Simulation summary

crystal  space group  system  theory  remark  a_iso(⁷³Ge) [MHz]  ⁷³Ge dipolar hyperfine constant T (A∥ = a_iso + 2T) [MHz]
zinc-blende GeSi  -  Vac_Si–H_i, an ordered alloy, charge -2, spin 1/2, about Cs symmetry, nucleus: Ge with 3 Si at 2.41 to 2.47 Å and 1 H at 2.69 Å, with the most spin, mean of 2 alike  DD-PBE0 on HSE06 geometries  the isotropic part lacks core polarization  -173  -7.49
α-quartz germanium dioxide  -  Vac_Ge, charge -1, spin 1/2, about C1 symmetry, nucleus: Ge with 4 O at 1.73 to 1.74 Å, 4.42 Å from the atom with the most spin  hybrid DFT (HSE06)  this charge is never the stable one; the isotropic part lacks core polarization  0.85  0.03
Ge (germanium)  -  Vac_Ge, at the measured lattice, charge -1, spin 1/2, about Cs symmetry, nucleus: Ge with 3 Ge at 2.51 to 2.53 Å, 3.35 Å from the atom with the most spin  hybrid DFT (HSE06)  probably depends on the cell's size; sensitive to the k-mesh; rough, as it's sensitive to the k-mesh; the isotropic part lacks core polarization  -22.1  0.56
α-quartz silica  -  Ge_Si–Ge_Si, charge -1, spin 1/2, about C1 symmetry, nucleus: Ge with 4 O at 1.72 to 1.75 Å, part of the defect, 2.87 Å from the atom with the most spin  r2SCAN on HSE06 geometries  this charge is never the stable one; the isotropic part lacks core polarization  -2.49  0.40
Si (silicon)  -  Ge_i, charge +1, spin 1/2, about C3v symmetry, nucleus: Ge with 7 Si at 2.46 to 2.71 Å, part of the defect and with the most spin  hybrid DFT (HSE06)  this charge is never the stable one; probably depends on the cell's size; the isotropic part lacks core polarization  -4.50  -10.8
wurtzite AlN  P63mc  Ge on N's site, charge 0, spin 1/2, about C1 symmetry, nucleus: Ge with 4 Al at 2.24 to 2.28 Å, part of the defect and with the most spin  hybrid DFT (HSE06)  the isotropic part lacks core polarization  14.0  -31.9
beta-silicon nitride  -  Ge_Si–O_i, charge -1, spin 1/2, about C1 symmetry, nucleus: Ge with 4 N at 1.82 to 1.83 Å, part of the defect, 2.71 Å from the atom with the most spin  r2SCAN on HSE06 geometries  this charge is never the stable one; the isotropic part lacks core polarization  0.20  -0.18